First-principles data

At the DFT-HSE06 level, ZrTaC (space group C2/m) shows a ΔHf of -0.68 eV per atom.
According to LAK, cubic V3SnN (space group Pm-3m) has a density of electronic states g(E) within roughly 0.2 eV on either side of the Fermi level of 0.975 states/eV per atom.